Computed values

With r2SCAN+rVV10, we obtain for Ba2Mg2As2O (space group P63/mmc) a Ba-projected mean phonon frequency of 93 cm^-1, a Mg-projected mean phonon frequency of 266 cm^-1, an As-projected mean phonon frequency of 132 cm^-1 and an O-projected mean phonon frequency of 365 cm^-1.
With r²SCAN, we obtain for CuNbO3 (space group P2_1/c, #14) a Cu-projected mean phonon frequency of 123 cm^-1, a Nb-projected mean phonon frequency of 225 cm^-1 and an O-projected mean phonon frequency of 412 cm^-1.
With r²SCAN, we obtain for AgSb5O13 (space group Cmcm, #63) an Ag-projected mean phonon frequency of 59 cm^-1, a Sb-projected mean phonon frequency of 237 cm^-1 and an O-projected mean phonon frequency of 467 cm^-1.
Calculations on Sc2(CN2)3 (scandium carbodiimide) (space group R-3c, #167) with r²SCAN yield a Sc-projected mean phonon frequency of 260 cm^-1, a C-projected mean phonon frequency of 868 cm^-1 and a N-projected mean phonon frequency of 589 cm^-1.